{"compound": "Td-tantalum iridium tetratelluride", "system": "crystal structure from r²SCAN, cell edges a, b, c in order of increasing length", "method": "PBEsol + Boltzmann transport with a constant mean free path", "remark": "the same calculation in r2SCAN missed its lab check; without dispersion, so weakly bound layers or chains may lie too far apart; its Fermi surface is small, so slight doping could change this greatly; a component's sign depends on the scattering that is assumed; so anisotropic that a polycrystal's value can lie far from the mean", "ordinary weak-field Hall coefficient at 295 K (negative if electron-like) (field along a) [×10⁻¹⁰ m³/C]": 178, "ordinary weak-field Hall coefficient at 295 K (negative if electron-like) (field along b) [×10⁻¹⁰ m³/C]": 118, "ordinary weak-field Hall coefficient at 295 K (negative if electron-like) (field along c) [×10⁻¹⁰ m³/C]": -238, "ordinary weak-field Hall coefficient at 295 K (negative if electron-like) (averaged over directions) [×10⁻¹⁰ m³/C]": 19.4}
{"compound": "MnP-type ZrTe", "space_group": "Pnma", "system": "r2SCAN structure, axes b < c < a", "method": "r2SCAN + Boltzmann transport with a constant mean free path", "remark": "this method missed its lab check", "ordinary weak-field Hall coefficient at 295 K (negative if electron-like) (field along a) [×10⁻¹⁰ m³/C]": -18.3, "ordinary weak-field Hall coefficient at 295 K (negative if electron-like) (field along b) [×10⁻¹⁰ m³/C]": 9.75, "ordinary weak-field Hall coefficient at 295 K (negative if electron-like) (field along c) [×10⁻¹⁰ m³/C]": -26.0, "ordinary weak-field Hall coefficient at 295 K (negative if electron-like) (averaged over directions) [×10⁻¹⁰ m³/C]": -11.5}